K6MnS4 (P63mc, #186) / r2SCAN+rVV10 shifted to the HSE06 gap / ordinary index no at 589 nm (E ⊥ c): 1.95 / index of refraction for c-polarized light (589 nm): 1.93
BaCuCrTe3 (P21/m, #11) / HSE / computed Eg (direct): 0.58 eV
Tl2Cr2GeTe6 (C2/m) / r2SCAN+rVV10 / electric field gradient Vzz at Tl: -6.97 ×10²¹ V/m² / EFG asymmetry parameter η at the Tl site: 0.10 / electric field gradient Vzz at Cr: 0.97 ×10²¹ V/m² / EFG asymmetry parameter η at the Cr site: 0.53 / size of the Cr NMR quadrupolar coupling CQ: 3.50 MHz / max. NQR freq. (Cr): 1.83 MHz
Na3La2ScTe6 (C2/m, #12) / r2SCAN+rVV10 / formation energy: -1.55 eV atom⁻¹